{"formula": "tetragonal HfTiRh6", "sg": "P4/mmm", "case": "under biaxial strain of +1.2% in the (001) plane", "xc": "DFT-r2SCAN", "strain component in the direction normal to (001) [%]": -1.182}
{"formula": "rhombohedral Ag2Cr3NbS8", "sg": "R-3m", "case": "moments aligned in the same direction", "xc": "DFT-PBEsol", "atomic volume [Å³/atom]": 18.3}
{"formula": "Sc6AlSn", "sg": "P4/mmm", "case": "+4.5% shear strain between [001] and [100]", "xc": "MACE-MPA-0 (machine-learned potential)", "total energy per atom referenced to zero strain [meV/atom]": 7.282, "shear stress τ [GPa]": 2.288}
{"formula": "L10 NiFe", "observed": "Fe0.5Ni0.5 (alloy, Fm-3m): saturation moment per atom = 1.56 μB (single crystal, 300 K, disordered, volume magnetization)", "xc": "OFR2", "magnetic moment per atom [μB/atom]": 1.62}
{"formula": "trigonal KZnCoH6", "sg": "P312", "case": "using the RbZnCoH6 cell parameters", "xc": "SevenNet-0+D3(BJ) (machine-learned potential)", "remark": "doubtful: it relaxed to a cell whose proportions differ from the given one's by over 8%", "G_H [GPa]": 18.67, "polycrystalline Young's modulus (Hill) [GPa]": 48.03, "elastic stiffness coefficient c11 [GPa]": 87.55, "elastic stiffness coefficient c12 [GPa]": 41.92, "elastic stiffness coefficient c13 [GPa]": 9.75, "elastic stiffness coefficient c33 [GPa]": 57.65}
{"formula": "hexagonal Ga2TeSe", "sg": "P6_3mc", "case": "+1.6% (0001) biaxial strain, out-of-plane dimension fixed", "xc": "r2SCAN+D3(BJ)", "average nearest-neighbor distance [Å]": 2.508, "shortest Te nearest-neighbour distance [Å]": 2.637, "maximum first-shell bond length around tellurium [Å]": 2.637}
{"formula": "monoclinic CoCu5", "sg": "P2/m", "xc": "SevenNet-l3i5 (machine-learned potential)", "lowest zone-centre optic mode frequency (negative when imaginary) [cm-1]": 92.91}
{"formula": "orthorhombic TaRh2", "sg": "Cmcm", "xc": "DFT-PBEsol", "calculated VBM–CBM gap [eV]": 0.00}
{"formula": "rhombohedral Mg2Zn2S3Te", "sg": "R3m", "xc": "MACE-MPA-0+D3(BJ) (machine-learned potential)", "formation energy [eV per atom]": -0.93}
{"formula": "monoclinic InFe5S8", "sg": "C2/m", "xc": "MACE-MPA-0 (machine-learned potential)", "G_H [GPa]": 30.81, "polycrystalline Young's modulus (Hill) [GPa]": 79.20, "Poisson's ratio ν_H in the Hill approximation": 0.285, "longitudinal acoustic velocity (polycrystalline average) [km s⁻¹]": 4.555, "transverse elastic wave velocity in the polycrystal [km s⁻¹]": 2.496, "Debye characteristic temperature from elastic data [K]": 331.6}
{"formula": "CuMoO4-III", "case": "+2% (001) biaxial strain, out-of-plane dimension fixed", "xc": "DFT-PBEsol", "N(E) within ~0.4 eV of E_F [states/eV per atom]": 0.344, "maximum local spin moment [μ_B]": 0.000}
{"formula": "tetragonal W5MoNi2", "sg": "P-4m2", "xc": "HSEsol", "atomic volume [Å³/atom]": 14.2}